| compound | space group | method | result |
|---|---|---|---|
| Cs2AmF6 | P-3m1 | DFT (r2SCAN) | Am–F nearest-neighbor distance 2.15 Å; Cs–F nearest-neighbor distance 3.06 Å |
| Li3DySb2 | P-3m1 | DFT (r2SCAN) | Li–Sb nearest-neighbor distance 2.72 Å; smallest lithium–lithium separation d_min 2.82 Å; Dy–Sb nearest-neighbor distance 3.16 Å |
| Ag4Ga | Fdd2 | DFT (r2SCAN) | Ag–Ga nearest-neighbor distance 2.71 Å |
| RuO4 | P-43n | r2SCAN+rVV10 | Ru–O nearest-neighbor distance 1.68 Å |
| Cu3ZnW4O16 | P1 | DFT (r2SCAN) | W–O nearest-neighbor distance 1.76 Å; Cu–O nearest-neighbor distance 1.94 Å; Zn–O nearest-neighbor distance 2.00 Å |
| MgIn8Ga6 | R-3 | DFT (r2SCAN) | In–Ga nearest-neighbor distance 2.79 Å; Mg–Ga nearest-neighbor distance 2.96 Å |
| CaAu4Ga4 | P42/nmc | DFT (r2SCAN) | Au–Ga nearest-neighbor distance 2.59 Å; Ca–Au nearest-neighbor distance 3.21 Å |
| C6H6MnN4S2 | P21/c | r2SCAN+rVV10 | C–H nearest-neighbor distance 1.09 Å; C–N nearest-neighbor distance 1.15 Å; C–S nearest-neighbor distance 1.60 Å; Mn–N nearest-neighbor distance 2.09 Å |